{"formula": "trigonal Cd₅Te₆Zn", "sg": "No. 157", "xc": "SCAN", "remark": "doubtful: it includes the strain energy of another functional's geometry", "ΔEf [eV/atom]": -0.47}